Calculated properties

α-quartz SiO2(0001) with 9.7 geminal silanols per nm², etch step (*O)2Si(OH)2 + HF(g) + NH3(g) → (*O)SiF(OH)2 + *OH + NH3(g) (HF breaking the Si-O back bond, with NH3 as the proton's relay), 1.44 nm² cell / ωB97M-V//r2SCAN+rVV10 (remark: not checked against measurements; a better way to the gas may need less) / ΔE_des of the gaseous product 0.59 eV
a-SiCN:H (39 at.% H, Si36N22C28H54), reaction Si-N + H2S → Si-SH + H-N of one molecule with one Si-N bond, at the bond giving the lowest saddle point located / PBE0-D3(BJ) on r2SCAN+rVV10 geometries (remark: barely checked against measurements; the glass is a bond-switching model; probably about 0.2 eV too low, to judge by coupled cluster on molecules; not counting bonds whose product is barely a minimum; the attacked bond doesn't fully break; a higher saddle may lie on the way) / ETS − E(lowest state of the molecule beside the bond) 0.54 eV
gas-phase reaction AlH2(N(CH3)2) → AlH3 + CH3NCH2 / PBE0-D3(BJ) (remark: the same calculation in ωB97M-V missed its lab check on main-group barriers; the saddle lies below the separated products) / Eyring activation enthalpy at 298 K (single step) 154.6 kJ mol⁻¹ / activation entropy at 298 K and 1 bar (one step) 7 J/(mol K)
step in which adsorbed MoF5 and adsorbed SiH3 react to give adsorbed MoF4 and adsorbed SiH3F on Si-terminated tetragonal MoSi2(112) / rev-vdW-DF2 (remark: this method missed its lab check; no saddle, as the path falls straight to the products; further bonds break past the saddle) / forward barrier on the proposed reaction coordinate, measured from the reactants adsorbed apart from each other 0.47 eV
gas-phase reaction SiMe3F → SiMe3 + F / a collision-limit estimate on PBE0-D3(BJ) (remark: not checked against measurements) / log10 of the upper limit to the high-pressure-limit rate constant (s⁻¹) at 200 °C -53.2 / log10 of the upper limit to the high-pressure-limit rate constant (s⁻¹) at 300 °C -40.9 / log10 of the upper limit to the high-pressure-limit rate constant (s⁻¹) at 400 °C -32.2
gaseous VS, name: vanadium monosulfide / ωB97M-V//ωB97X-D3(BJ) (remark: spin-contaminated) / V(4s) character of the hole left by vertical ionisation 46 % / V(3d) character of the hole left by vertical ionisation 44 % / S(3p) character of the hole left by vertical ionisation 9 % / r.m.s. radius of the orbital that loses an electron on vertical ionisation 1.6 angstrom
Si (space group Fd-3m), Te on Si's site at the intrinsic stacking fault on (111), charge 0 / r2SCAN (VASP) / Bader charge on Te at the site closest to the fault plane -0.5 e / minimum Te–Si separation for the site nearest the fault plane 2.659 angstrom / off-center displacement of Te at the site closest to the fault plane 0.02 angstrom / Bader charge on Te in the bulk-like region far from the fault -0.5 e / d_min(Te–Si) far from the fault 2.659 angstrom / distance of the Te atom from its ideal site in the bulk-like region far from the fault 0.00 angstrom
amorphous InGaZnO4 generated with a cooling rate of 270 K/ps, O atom (bonded to 3 In and 2 Zn; 3.64 Å from the defect) at interstitial H (charge +1; as a hydroxyl; nearest metals Zn at 2.4 Å, Zn at 2.5 Å, Ga at 2.6 Å, In at 2.8 Å and Zn at 2.8 Å) / r2SCAN (remark: such values missed their lab check; a learned potential made the glass; includes a lasting rearrangement of the glass) / C_Q (e²qQ/h) of ¹⁷O 1.72 MHz / EFG asymmetry parameter η 0.66
a single Cu adatom at a close-packed step, with W in every second site of its edge, of Cu(100) / transition-state theory on r2SCAN+rVV10 with PBEsol's prefactor (remark: this method missed its lab check on barriers; the added element's arrangement is assumed) / per-path rate constant for hopping along the foot of the step at 25 °C 4.2e+07 s⁻¹ / per-path rate constant for hopping along the foot of the step at 100 °C 4.1e+08 s⁻¹ / per-path rate constant for hopping along the foot of the step at 250 °C 5.5e+09 s⁻¹ / per-path rate constant for hopping along the foot of the step at 400 °C 2.3e+10 s⁻¹
amorphous Al2O3 surface with an OH density of 7.2 nm⁻², reaction Ta(NMe2)5 → Ta(NMe2)4* + NMe2* (Ta(NMe2)5 = pentakis(dimethylamido)tantalum), lateral cell area 1.11 nm², under 10 Pa of gas / transition-state theory on optB88-vdW//r2SCAN+rVV10 (remark: r2SCAN+rVV10 missed its lab check on sticking probabilities; a higher saddle may lie on the way; a lower path may exist; crowded by its periodic images; includes a rearrangement of the surface; one patch of a glass that a learned potential made; other bonds change too; the slab has a lower form; with estimated vibrations) / base-10 logarithm of the per-site net rate in s⁻¹ at 150 °C, assuming no competing reactions -18.2 / base-10 logarithm of the per-site net rate in s⁻¹ at 250 °C, assuming no competing reactions -14.0 / base-10 logarithm of the per-site net rate in s⁻¹ at 350 °C, assuming no competing reactions -12.3 / base-10 logarithm of the per-site net rate in s⁻¹ at 450 °C, assuming no competing reactions -11.0
the reaction CH3OH* + O* → CH3O* + OH* on W(110) / optB88-vdW//rev-vdW-DF2 (remark: the same calculation in rev-vdW-DF2 missed its lab check; a lower minimum lies just before the saddle) / E_act vs. separately adsorbed reactants 0.33 eV
NiSi (nickel monosilicide) (space group Pnma, #62), native nickel interstitial (Ni_{i}) / RPBE + transition-state theory with r2SCAN vibrations (remark: the same calculation in r2SCAN missed its lab check on diffusion in compounds) / log10(D_defect,b / cm² s⁻¹) at 300 °C -16.8